Computed values

| crystal | symmetry | theory | net magnetic moment μ [Bohr magnetons per atom] |
|---|---|---|---|
| ZrNi4In | F-43m | r²SCAN | 0.04 |